crystal  space group  theory  calculated least direct gap [eV]
Sr₂AlIrS₅  #14  DFT-r2SCAN  1.86
MoSiO₅  #85  r2SCAN+rVV10  2.90
LiGaH₄  #62  DFT-r2SCAN  5.97
Al₄Nb₃O₁₃F  #143  DFT-HSE06  5.01